{"compound": "C8H8ClN3O5Ru", "space_group": "P-1", "method": "r²SCAN+rVV10", "4d-projected electron count per Ru site in the occupied bands": 6.9, "centroid of the occupied Ru 4d PDOS (E_VBM = 0) [eV]": -2.55, "2p-projected electron count per C site in the occupied bands": 2.5, "centroid of the occupied C 2p PDOS (E_VBM = 0) [eV]": -5.66, "2p-projected electron count per O site in the occupied bands": 4.4, "centroid of the occupied O 2p PDOS (E_VBM = 0) [eV]": -5.18}
{"compound": "CaGa", "space_group": "#139", "method": "r2SCAN meta-GGA", "heat of formation [eV per atom]": -0.51}
{"compound": "LaGd2Mg3Pd2Au", "space_group": "#38", "method": "r2SCAN meta-GGA", "net magnetic moment μ [μB per atom]": 0.00}
{"compound": "Rb3PbNp3Se8", "space_group": "R-3m", "method": "r²SCAN+rVV10", "cell volume per atom [Å³ per atom]": 33.1}
{"compound": "Rb2Mn2C12O12·2H2O", "space_group": "#14", "method": "r²SCAN+rVV10", "4p-projected electron count per Rb site in the occupied bands": 6.0, "centroid of the occupied Rb 4p PDOS (E_VBM = 0) [eV]": -10.26, "3d-projected electron count per Mn site in the occupied bands": 5.2, "centroid of the occupied Mn 3d PDOS (E_VBM = 0) [eV]": -1.74, "1s-projected electron count per H site in the occupied bands": 0.4, "centroid of the occupied H 1s PDOS (E_VBM = 0) [eV]": -9.15}
{"compound": "Ti3B2", "space_group": "P4/mbm", "method": "r2SCAN meta-GGA", "ρλ product along the least favorable axis [×10⁻¹⁶ Ω m²]": 27.4}
{"compound": "Rb2MoOBr5", "space_group": "#107", "method": "r²SCAN+U+rVV10", "m_h* (ab plane) [mₑ]": 1.7, "hole effective mass along [001] [mₑ]": 0.89}
{"compound": "Cs8AmO6", "space_group": "#148", "method": "r²SCAN+rVV10", "d_NN(Am–O) [Å]": 2.29, "d_NN(Cs–O) [Å]": 2.64}
{"compound": "DyPt3B", "space_group": "P4mm", "method": "r2SCAN meta-GGA", "plasma frequency [eV]": 4.18, "root-mean-square Fermi velocity [×10⁵ m/s]": 8.13, "ρλ [×10⁻¹⁶ Ω m²]": 24.2, "ω_p,min [eV]": 4.01, "ω_p,max [eV]": 4.50, "electrical resistivity times electron mean free path (ρ·λ) for transport along the best axis [×10⁻¹⁶ Ω m²]": 20.1}
{"compound": "VCrRhPt", "space_group": "#119", "method": "r2SCAN meta-GGA", "ε″ (interband, 0.5 eV)": 71, "ε″ (interband, 0.75 eV)": 56, "ε″ (interband, 1 eV)": 42, "ε″ (interband, 1.25 eV)": 38, "ε″ (interband, 1.5 eV)": 35, "ε″ (interband, 2 eV)": 33}
{"compound": "CuVS2", "space_group": "#194", "method": "r2SCAN meta-GGA", "3d-projected electron count per Cu site in the occupied bands": 9.7, "centroid of the occupied Cu 3d PDOS (E_VBM = 0) [eV]": -2.62, "3d-projected electron count per V site in the occupied bands": 3.9, "centroid of the occupied V 3d PDOS (E_VBM = 0) [eV]": -2.29, "3p-projected electron count per S site in the occupied bands": 4.6, "centroid of the occupied S 3p PDOS (E_VBM = 0) [eV]": -4.29}
{"compound": "LiTiI4", "space_group": "P2/m", "method": "r²SCAN+U+rVV10 shifted to the HSE06 gap", "refractive index at 33° from [001] at a wavelength of 589 nm": 2.29, "refractive index along the b axis at 589 nm": 2.40, "refractive index at 589 nm in a direction 33° from the a axis": 2.60}